Computed values

Formula	Space group	System	measured	Theory	Result
CaTi2GeO6	Fm-3m	-	-	DFT (PBEsol)	D_calc 4.456 g cm⁻³; mean distance to the closest neighbouring atom 2.080 angstrom; lattice parameter a 7.684 angstrom; Ge-site bond length averaged over the 12 nearest neighbours 2.717 angstrom
Sc2O3	R-3	-	Sc2O3 (Ia-3): density 3.86 g/cm³ (calculated theoretical (pore-free) density)	DFT (r2SCAN)	D_calc 3.724 g cm⁻³; mean distance to the closest neighbouring atom 2.058 angstrom; lattice parameter a 5.385 angstrom; c lattice constant 14.69 angstrom; minimum pair distance r_min around Sc sites 2.043 angstrom
Fe	Im-3m	starting from orthorhombic Fmmm	density 7.874 g/cm³ (at STP), a = 2.87 Å (approximate)	DFT (LDA)	D_calc 8.889 g cm⁻³; mean distance to the closest neighbouring atom 2.384 angstrom; lattice parameter a 2.753 angstrom; minimum pair distance r_min around Fe sites 2.384 angstrom
AlSb	F-43m	+1% biaxial strain in the (001) plane	unstrained AlSb (F-43m): density 4218 kg/m³ (298 K)	DFT (r2SCAN)	D_calc 4.136 g cm⁻³; mean distance to the closest neighbouring atom 2.687 angstrom; shortest bond length from Sb to its first coordination sphere 2.687 angstrom; longest Sb–neighbour distance in the first coordination sphere 2.687 angstrom; out-of-plane strain normal to (001) -0.953 %
Sb2GaAs3	Imm2	-	-	DFT (PBEsol)	D_calc 6.373 g cm⁻³; mean distance to the closest neighbouring atom 2.622 angstrom; lattice parameter a 4.018 angstrom; lattice parameter b 16.52 angstrom; c lattice constant 4.223 angstrom; Sb-site bond length averaged over the 4 nearest neighbours 2.781 angstrom
AgSiF6	P-1	-	-	DFT (PBE)	D_calc 3.857 g cm⁻³; mean distance to the closest neighbouring atom 1.774 angstrom; lattice parameter a 4.962 angstrom; lattice parameter b 5.232 angstrom; c lattice constant 5.335 angstrom; Si-site bond length averaged over the 6 nearest neighbours 1.727 angstrom
BaSeO4	F-43m	-	-	DFT (PBEsol)	D_calc 4.327 g cm⁻³; mean distance to the closest neighbouring atom 1.895 angstrom; lattice parameter a 7.549 angstrom; Se-site bond length averaged over the 4 nearest neighbours 1.649 angstrom
Ga2AlN2Sb	P3m1	-	-	DFT (PBEsol)	D_calc 5.577 g cm⁻³; mean distance to the closest neighbouring atom 2.065 angstrom; lattice parameter a 3.129 angstrom; c lattice constant 22.21 angstrom; Sb-site bond length averaged over the 4 nearest neighbours 3.034 angstrom
LiAuS2	P1	-	-	DFT (PBE)	D_calc 5.477 g cm⁻³; mean distance to the closest neighbouring atom 2.391 angstrom; lattice parameter a 7.024 angstrom; lattice parameter b 7.323 angstrom; c lattice constant 7.729 angstrom
PbSrSn2O6	P4/mmm	-	-	DFT (PBE)	D_calc 7.485 g cm⁻³; mean distance to the closest neighbouring atom 2.224 angstrom; lattice parameter a 4.115 angstrom; c lattice constant 8.231 angstrom; minimum pair distance r_min around Pb sites 2.910 angstrom
wurtzite AlP	P63mc	-	AlP (cubic, F-43m): density 2.4 g/cm³ (300 K)	DFT (PBEsol)	D_calc 2.351 g cm⁻³; mean distance to the closest neighbouring atom 2.367 angstrom; lattice parameter a 3.862 angstrom; c lattice constant 6.340 angstrom; P-site bond length averaged over the 4 nearest neighbours 2.369 angstrom
ReMoO6	P2/m	-	-	DFT (PBE)	D_calc 5.236 g cm⁻³; mean distance to the closest neighbouring atom 1.885 angstrom; lattice parameter a 7.383 angstrom; lattice parameter b 7.587 angstrom; c lattice constant 7.404 angstrom; interaxial angle β in the conventional cell 119.8 °